Computed values

| Compound | Case | Theory | Remark | C 1s XPS binding energy referred to the vacuum level of the surface before adsorption and calibrated to a single measured peak [eV] |
|---|---|---|---|---|
| α-cristobalite SiO2(101) with 4.9 single silanols per nm² | C atom (in a molecule with no bond to the surface; bonded to 2 H, N and C; one of 4 alike) of intact adsorbed Hf(NEtMe)4, coverage 0.61 per nm² | PBEsol ΔSCF on r2SCAN+rVV10 geometries | its lab check passed, but had no case like this; at best metastable, as a reacted form is lower | 290.90 |